DFT results

When the O–vacancy complex (O_N–v_N) in aluminum nitride (AlN) (charge +1, spin 1/2, about Cs symmetry) is calculated with HSE, the net spin on all the Al atoms is 0.70 electrons, the net spin on all the N atoms is 0.22 electrons and the net spin on all the O atoms is 0.07 electrons.
We ran PBEsol ΔSCF on r2SCAN+rVV10 geometries on a C atom (bonded to O and Mo, and to O of the surface) of intact adsorbed Mo(CO)6 on monoclinic HfO2(-111) hydroxylated to 2.3 bridged and 2.3 terminal OH groups/nm² (coverage 0.76 per nm²) (remark: its lab check passed, but had no case like this; a bond of the surface opens; less sure, as electrons probably drifted into a level that the hole pulls down) and found that its core-level C 1s binding energy (from the vacuum level of the adsorbate-free surface, calibrated to one measured line) is 292.16 eV.
We ran r2SCAN+rVV10 on the etch step (*Si)2GeCl2 + Cl2(g) → (*Si)GeCl3 + *SiCl (Cl2 breaking the Ge-Si back bond; once the site has reacted with 1 Cl2) on Si0.5Ge0.5(100)-(2×1) with its dimer atoms each bearing one Cl (at a site where one Ge atom starts bonded to Cl at 2.14, Cl at 2.24, Si at 2.37, Si at 2.46 Å, 1.22 nm² cell) (remark: includes the strain of a crowded layer; one random arrangement of the alloy) and found that its length of the new Ge-Cl bond in the product is 2.17 Å and its length of the new Si-Cl bond in the product is 2.10 Å.
We ran RPBE//rev-vdW-DF2 on Ru(PF2)2(PF3)(a) → Ru(PF2)(PF3)(a) + PF2(a) on the ruthenium (0001) surface (remark: a ligand is bound by another atom than usual) and found that its activation barrier from the adsorbed reactant is 0.59 eV.
We ran scalar-relativistic r2SCAN on an isolated neutral Sc–Sc atom pair (lowest electronic state found, spin-unrestricted) and found that its expectation value of S² (1.8 Å apart) is 0.00, its expectation value of S² (2 Å apart) is 6.03 and its expectation value of S² (2.2 Å apart) is 6.13.
When the Σ17 (410)[001] symmetric tilt grain boundary in L12 Al3Sc is calculated with r²SCAN, the radius of the largest interstitial hole, to the nearest nucleus is 2.26 Å.
When a missing N atom (v_N) in β-Si3N4 (space group P63/m, hexagonal) (charge -2, spin 1/2, on the N site with 3 Si at a mean 1.74 Å, about Cs symmetry, nucleus: N with 3 Si at 1.73 to 1.74 Å, 3.4 Å from the atom with the most spin, mean of 2 alike) is calculated with HSE, the principal ¹⁴N hyperfine value (smallest in size) is 2.12 MHz, the principal ¹⁴N hyperfine value (middle in size) is 2.19 MHz, the principal ¹⁴N hyperfine value (largest in size) is 3.98 MHz and the core-polarization part of the isotropic ¹⁴N hyperfine coupling is -0.46 MHz.
We ran r²SCAN on an O atom (bonded to 3 Ga and 1 Zn; 3.28 Å from the defect) at interstitial H (charge -1; as a hydroxyl; nearest metals In at 2.5 Å, In at 2.7 Å, Ga at 2.9 Å, In at 3.0 Å and Ga at 3.0 Å) in reduced-density amorphous InGaZnO4 (ρ = 5.53 g cm⁻³) (remark: not checked against measurements; a learned potential made the glass; it may ionize in a larger cell; metals trap two of the electrons, and in HSE06 such forms are almost never as stable as charge +1; without the cell's charged background, about 0.2 eV higher per unit of positive charge; with the core hole its sign may differ) and found that its initial-state O 1s binding-energy shift (relative to its element's mean in the defect-free film) is -0.59 eV and its initial-state O 1s binding-energy shift (relative to the same atom without the defect) is 0.05 eV.
When gaseous TiCl4(NMe3) (name: tetrachloro(trimethylamine)titanium) is calculated with ωB97M-V//ωB97X-D3(BJ) (remark: not checked against measurements), the vertical ionization energy is 10.40 eV, the adiabatic ionization energy (the cation is in loosely held pieces) is 8.14 eV and the vertical electron affinity is 2.33 eV.
When an O atom (bonded to 4 Zn; 3.37 Å from the defect) at interstitial H (charge -1; as H on metal; nearest metals Zn at 1.6 Å, Zn at 1.9 Å, Zn at 2.6 Å, Zn at 2.8 Å and Zn at 2.9 Å) in a-InGaZnO (In:Ga:Zn = 1:1:4) is calculated with LAK on r2SCAN geometries (remark: such values missed their lab check; a learned potential made the glass; usually not the lowest form at this charge; includes a lasting rearrangement of the glass), the quadrupole coupling C_Q of ¹⁷O is 2.86 MHz.
When a 5-atom Sn cluster on hydroxylated α-Al2O3(0001), with 15.3 bridging OH per nm² (lowest form found, unreacted with the surface) is calculated with rev-vdW-DF2 (remark: the same calculation in r2SCAN+rVV10 missed its lab check), the binding energy per atom against isolated adatoms (positive if bound) is 1.42 eV and the energy to split into adsorbed clusters of 3 and 2 atoms is 2.58 eV.
When Si at the Σ9 (221)[1-10] symmetric tilt grain boundary in fcc Cu (substituting for Cu, 5.21 solute atoms per nm²) is calculated with LAK + Landauer transport (remark: the same calculation in r2SCAN missed its lab check on pure metals' clean boundaries; may not be converged), the specific resistance added to the clean boundary's is 0.139 fΩ m², the specific resistance is 0.394 fΩ m², the mean electron reflection probability is 30.9 % and the Landauer conductance per area is 0.7854 ×10¹⁵ S/m².
We ran r2SCAN+rVV10 on polar orthorhombic HfO2 with Ce substituting for 12.5% of the cations ((111) film at 0% biaxial strain, one quasi-random Hf28Ce4O64 cell, single domain, axis 1 the long one and 3 along the polarization as counted from fluorite) (remark: not checked against measurements) and found that its elastic constant C11 is 374 GPa, its elastic constant C22 is 398 GPa, its elastic constant C33 is 390 GPa, its elastic constant C23 is 139 GPa, its elastic constant C13 is 121 GPa and its elastic constant C12 is 152 GPa.
When intermetallic Cs5Hg19 (space group I4/m, tetragonal) (r2SCAN structure) is calculated with LAK + Boltzmann transport with a constant mean free path (remark: the same calculation in r2SCAN missed its lab check), the ordinary weak-field Hall coefficient at 295 K (negative if electron-like) (field along a) is -22.5 ×10⁻¹⁰ m³/C, the ordinary weak-field Hall coefficient at 295 K (negative if electron-like) (field along c) is -19.1 ×10⁻¹⁰ m³/C and the ordinary weak-field Hall coefficient at 295 K (negative if electron-like) (averaged over directions) is -21.4 ×10⁻¹⁰ m³/C.
When F_O in amorphous In-Ga-Zn-O (In:Ga:Zn = 2:2:1) (at an O site originally bonded to Ga at 1.79 Å, In at 2.10 Å, In at 2.12 Å) is calculated with HSE (remark: a learned potential made the glass; not checked against measurements; one site in one model), the transition level below conduction band (+1/-1) is -0.62 eV.
When N on O's site in beta-Ga2O3 (space group C2/m) (threefold (two tetrahedral Ga neighbors) O site, charge +1, N relaxed off the site, no free-carrier scattering, 1e20 defects/cm³) is calculated with HSE06 (partly with r2SCAN force constants) + T-matrix and Boltzmann transport (remark: the same calculation in r2SCAN missed its lab check on dopants that give free carriers; the defect's scattering is probably a little low; the longest shear waves are probably too slow), the mean phonon-defect scattering rate from the force-constant change alone (1 THz) is 0.16 ns⁻¹.
When an isolated S⁰–Sr⁰ atom pair (lowest electronic state found) is calculated with scalar-relativistic r2SCAN, the energy of the next electron configuration found above the lowest (0.7 Å apart) is 0.07 eV, the energy of the next electron configuration found above the lowest (0.8 Å apart) is 0.78 eV, the energy of the next electron configuration found above the lowest (0.9 Å apart) is 0.67 eV, the energy of the next electron configuration found above the lowest (1 Å apart) is 0.36 eV, the energy of the next electron configuration found above the lowest (1.1 Å apart) is 0.73 eV and the energy of the next electron configuration found above the lowest (1.2 Å apart) is 0.23 eV.
When the As–C complex (As_Si–C_i) in 4H-SiC (space group P63mc, hexagonal) (4H polytype, charge 0, spin 1/2, on the hexagonal site of Si, about Cs symmetry, nucleus: C with 4 Si at 1.85 to 1.89 Å, 3.72 Å from the atom with the most spin, mean of 2 alike) is calculated with DD-PBE0 on HSE06 geometries, the isotropic ¹³C hyperfine coupling a is 25.0 MHz, the axial ¹³C hyperfine coupling b (A∥ = a + 2b) is 2.33 MHz and the net spin on the atom (in its Voronoi cell) is 0.024 electrons.
We ran rev-vdW-DF2 on the cyclo[CH2CH2CH2CH2CH2CH] surface species on tungsten (110) and found that its shortest bond from adsorbate C to surface W is 2.30 Å, its shortest bond from adsorbate H to surface W is 2.00 Å, its C-H bond length within the adsorbate is 1.17 Å and its longest C-C bond length within the adsorbate is 1.55 Å.
We ran ωB97M-V/SMD//B3LYP-D4 with no outer waters on the aqueous [Ga(C5HF6O2)(H2O)4]²⁺ ion (octahedral, singlet, ligand bound by 2 carbonyl O; ligand, in any protonation state: hexafluoroacetylacetonate) and found that its lowest Wiberg bond order from Ga to the ligand's carbonyl O is 0.43, its highest Wiberg bond order from Ga to the ligand's carbonyl O is 0.44, its lowest Wiberg bond order from Ga to water is 0.39 and its highest Wiberg bond order from Ga to water is 0.40.
We ran B2GP-PLYP-D3(BJ)//ωB97X-D3(BJ) on the gas-phase dissociative electron attachment e⁻ + Si(NMe2)3(OiPr) → Si(NMe2)3 + OiPr⁻ (remark: not checked against measurements) and found that its thermochemical threshold energy at 0 K is 3.51 eV.
We ran rev-vdW-DF2 with HSE06 band edges on a Ta interstitial (Ta_i) in gallium phosphide (GaP) (with the pure elements as reservoirs) (remark: a lower state may be missing; not checked against measurements) and found that its formation energy with Fermi level in mid gap is 4.30 eV and its most stable charge with Fermi level in mid gap is 1 e.
We ran HSE on Sb on N's site in wurtzite GaN (space group P63mc) (in its lowest form at each charge) (remark: the spin is unsure; not checked against measurements) and found that its lowest principal value of the elastic dipole (positive if it expands the crystal) (charge +2, Fermi level at the valence band top) is 27.7 eV, its middle principal value of the elastic dipole (positive if it expands the crystal) (charge +2, Fermi level at the valence band top) is 27.7 eV and its highest principal value of the elastic dipole (positive if it expands the crystal) (charge +2, Fermi level at the valence band top) is 32.2 eV.
When the elementary step NH3* + Cl* ⟶ NH2* + HCl* on Cl-precovered Rh(111) at 4.0 Cl per nm² (1.01 nm² cell) is calculated with rev-vdW-DF2 (remark: not checked against measurements; an adsorbed state may be short-lived), the reaction energy (each species adsorbed separately) is 1.46 eV.
We ran HSE06 ΔSCF on r2SCAN+rVV10 geometries on an O atom (in C3H6O2; bonded to H and C; donating an H bond to O) of reacted EtCOOH (turned into C4H9O2 (with CH3 from the slab, on Si)) on CH3-terminated amorphous SiO2 (4.1 Si-CH3 nm⁻²) (coverage 0.69 per nm²) (remark: its lab check passed, but had no case like this; one small patch, and a learned potential made the glass; other products may be lower) and found that its core-level O 1s binding energy (from the vacuum level of the adsorbate-free surface, calibrated to one measured line) is 537.91 eV and its core-level O 1s binding-energy shift (relative to the substrate's own line) is 0.63 eV.
We ran ωB97M-V//ωB97X-D3(BJ) on gaseous OsCl3 (name: osmium trichloride) (remark: not checked against measurements; includes a large, rough spin-orbit shift) and found that its anion vertical detachment energy is 3.20 eV.
We ran r²SCAN on an O atom (bonded to 1 Ga and 3 Zn; to 1 Ga and 2 Zn without the defect; 3.97 Å from the defect) at an O vacancy (charge 0; the missing O was bonded to 1 In and 3 Zn; nearest metals In at 1.7 Å, Zn at 2.0 Å, Zn at 2.3 Å, Zn at 2.5 Å and Zn at 3.4 Å) in a-InGaZnO (In:Ga:Zn = 3:1:2) (remark: not checked against measurements; a learned potential made the glass; it may ionize in a larger cell; with the core hole its sign may differ) and found that its initial-state O 1s binding-energy shift (relative to its element's mean in the defect-free film) is 0.50 eV and its initial-state O 1s binding-energy shift (relative to the same atom without the defect) is 0.38 eV.
We ran ωB97M-V/C-PCM//B3LYP-D4 on the Si(NH2)2F-NH2 + H2O reaction in aqueous solution (Si–N cleavage, silicon nitride cluster model) (3 further explicit waters, in pure water, associative path) (remark: this method missed its lab check) and found that its Gibbs energy of the reactant complex relative to the separated reactants (25 °C) is 25.4 kJ/mol, its Gibbs energy of the first transition state relative to the separated reactants (Si-O forms, 25 °C) is 46.8 kJ/mol, its Gibbs energy of the first intermediate relative to the separated reactants (adduct, 25 °C) is 47.0 kJ/mol, its Gibbs energy of the second transition state relative to the separated reactants (3 H transfers, 25 °C) is 71.3 kJ/mol, its Gibbs energy of the second intermediate relative to the separated reactants (adduct, 25 °C) is -20.9 kJ/mol and its Gibbs energy of the third transition state relative to the separated reactants (Si-N breaks, 25 °C) is 1.9 kJ/mol.
When an extra K atom in amorphous SiOCN with 11% H (charge +1, mean over cells' lowest sites) is calculated with r²SCAN (remark: this method missed its lab check; the glass is a bond-switching model), the distance from K to its nearest atom is 2.68 Å.
When gaseous Hf(MeCp)(NMe2) (name: (dimethylamido)(methylcyclopentadienyl)hafnium) is calculated with binary-encounter-Bethe (BEB) theory on Hartree-Fock orbitals with an ωB97M-V threshold (remark: not checked against measurements; Hartree-Fock's electronic state may differ from DFT's; a ground state's spin is unsure; spin-contaminated), the electron-impact ionization rate coefficient (Maxwellian electrons, kT = 2 eV) is 3.1e-15 m³/s, the electron-impact ionization rate coefficient (Maxwellian electrons, kT = 3 eV) is 1.4e-14 m³/s, the electron-impact ionization rate coefficient (Maxwellian electrons, kT = 5 eV) is 5.7e-14 m³/s and the electron-impact ionization rate coefficient (Maxwellian electrons, kT = 10 eV) is 2.2e-13 m³/s.
When an extra Ti atom on the Se side of free-standing Janus monolayer WSSe in the 2H phase is calculated with HSE (remark: such values missed their lab check), the transition level above valence band (+2/+1) is -0.10 eV, the transition level below conduction band (+2/+1) is 2.34 eV and the transition level relative to the vacuum level (+2/+1) is -5.91 eV.
When tungsten-doped β-Ga2O3 (C2/m) at a doping level of 6.3×10²⁰ cm⁻³ (1.67% of the gallium sites) (periodic array of neutral dopants, site beside 6 O, at the undoped r2SCAN lattice, site symmetry m, no spin-orbit coupling) is calculated with r²SCAN (remark: the same calculation in HSE06 missed its lab check; dopant states pin the Fermi level, so the carrier count is an estimate), the rise of the absorption edge (undoped host with as many electrons in rigid bands) is 0.368 eV, the optical effective mass (undoped host with as many electrons in rigid bands) is 0.313 m_e and the unscreened plasma energy (undoped host with as many electrons in rigid bands) is 0.820 eV.